First-principles data

Within DFT (r2SCAN), β-Ga2O3 (C2/m) with Re on 8.33% of the Ga sites (3.2×10²¹ cm⁻³) (periodic array of neutral dopants, site beside 6 O, at the undoped r2SCAN lattice, no spin-orbit coupling) (remark: not checked against measurements; dopant states pin the Fermi level, so the carrier count is an estimate) is found to have a shift of the valence band maximum on doping, referenced to the host atomic cores of -0.110 eV, a remaining spectral weight at the top of the valence band of 95 %, a Re share of the VB edge of 0.3 %, a difference in valence band edge energy between spin channels (minority minus majority) of 0.045 eV, a dopant-induced CB edge shift (host-core reference) of 0.156 eV and an unfolded spectral weight of the conduction band minimum of 88 %.
A freestanding 3.99 nm thick membrane with (110) surface orientation, made of Nb (#229) (17-layer slab) was studied in PBEsol + non-self-consistent spin-orbit coupling on rescaled r²SCAN geometries (remark: a lower magnetic state may have been missed), where its Fermi-level DOS per atom equals 1.42 states/(eV atom).
gaseous IrF3(OH) (name: trifluoro(hydroxo)iridium) was studied in G0W0@ωB97X-D3(BJ)//ωB97X-D3(BJ) (remark: not checked against measurements), where its vertical ionization energy from occupied level 25 (counted from the HOMO, degenerate levels as one) equals 36.3 eV and its vertical ionization energy from occupied level 26 (counted from the HOMO, degenerate levels as one) equals 37.1 eV.
The Sb primary knock-on atom (PKA) in GaSb (#216) (17.2 eV PKA bonded to 4 Ga, 144-atom supercell, 0 K, recoil along [-0.08 -1 -0.75], 33° from the direction to a bonded neighbor, impact parameter 0.7 Å relative to the Sb atom 4.3 Å ahead, single trajectory) was studied in PBEsol on r²SCAN geometries (remark: not checked against measurements), where its excess potential energy ΔE_pot over the pristine lattice at the trajectory's highest-energy snapshot equals 11.37 eV.
Se on Si's site next to interstitial Cl in diamond cubic Si (Fd-3m) (charge 0, spin 1/2, about Cs symmetry, nucleus: Si with 4 Si at 2.35 to 2.37 Å, 5.82 Å from the atom with the most spin, mean of 2 alike) was studied in PBEsol on HSE06 geometries (remark: probably depends on the cell's size; sensitive to the k-mesh; the isotropic part lacks core polarization), where its Si-29 contact hyperfine constant equals -19.1 MHz and its ²⁹Si anisotropic HFCC A_aniso (A∥ = A_iso + 2A_aniso) equals -0.29 MHz.
Within rev-vdW-DF2 on r²SCAN+rVV10 geometries, the reaction Si-C + HCl → Si-Cl + H-C of one molecule with one Si-C bond in hydrogenated a-SiCN containing 21 atom % H (Si₄₆N₃₂C₂₆H₂₈ supercell) (at one 1.96 Å bond picked for a low transition state and as typical, with the attacked Si bonded to 2 N and 2 C, and the leaving C to 1 H and 3 Si at angles of 106°, 114° and 120° to the bond) (remark: not checked against measurements; the glass is a bond-switching model; this glass's gap and easiest reactions may be those of defects) is found to have a pre-reactive complex energy relative to the separated reactants (free molecule and empty glass) of -0.57 eV.
single Sr atom on free-standing monolayer 1H-MoTe₂ with a single Mo vacancy (transition-state structure for through-plane migration across the sheet) was studied in r²SCAN+rVV10, where its magnitude of z relative to the sheet midplane equals 2.22 Å, its Sr Bader charge equals 1.41 e, its Hirshfeld moment on Sr equals 0.00 μB, its net spin moment equals 2 μB, its closest Sr–Te distance equals 2.89 Å and its energy penalty for distorting the sheet equals 2.59 eV.
gaseous Mo(O)HCl (name: chlorohydridooxomolybdenum) was studied in binary-encounter-Bethe (BEB) theory on G0W0 levels//ωB97X-D3(BJ) (remark: not checked against measurements), where its Maxwell-averaged electron ionisation rate coefficient ⟨σv⟩ at Te = 2 eV equals 2.2e-16 m³/s, its Maxwell-averaged electron ionisation rate coefficient ⟨σv⟩ at Te = 3 eV equals 2e-15 m³/s, its Maxwell-averaged electron ionisation rate coefficient ⟨σv⟩ at Te = 5 eV equals 1.4e-14 m³/s and its Maxwell-averaged electron ionisation rate coefficient ⟨σv⟩ at Te = 10 eV equals 7.1e-14 m³/s.